Calculated properties

TmPd2Si [Pnma] / r²SCAN / avg. imaginary dielectric constant from band-to-band transitions (800–2500 nm): 30.9 / mean absorption cross section per unit volume of a small sphere in water at wavelengths from 700 to 1350 nm: 5.0 μm² per μm³ / mean absorption cross section per unit volume of a small sphere in water at wavelengths from 400 to 700 nm: 17.0 μm² per μm³